DFT results

r²SCAN predicts that a Ba atom occupying a Hf lattice site in Hf1 O4 Zr1 in Cmmm (remark: this charge state isn't settled) has a nearest-neighbor Ba-O distance (charge state +2) of 2.39 angstrom, a magnitude of the Ba displacement from its lattice site for defect charge +2 of 0.82 angstrom, a nearest-neighbor Ba-O distance (charge state +1) of 2.42 angstrom, a magnitude of the Ba displacement from its lattice site for defect charge +1 of 1.02 angstrom, a nearest-neighbor Ba-O distance (charge state -1) of 2.39 angstrom and a magnitude of the Ba displacement from its lattice site for defect charge -1 of 0.52 angstrom. r²SCAN gives a Ba atom occupying an Al lattice site in YAG (Y3Al5O12) (Wyckoff position 24d, coordinated by 4 O at an average distance of 1.77 Å) (remark: this charge state isn't settled) a nearest-neighbor Ba-O distance (charge state +3) of 2.33 angstrom, a magnitude of the Ba displacement from its lattice site for defect charge +3 of 0.58 angstrom, a nearest-neighbor Ba-O distance (charge state +1) of 2.33 angstrom, a magnitude of the Ba displacement from its lattice site for defect charge +1 of 0.71 angstrom, a nearest-neighbor Ba-O distance (charge state 0) of 2.28 angstrom and a magnitude of the Ba displacement from its lattice site for defect charge 0 of 0.32 angstrom.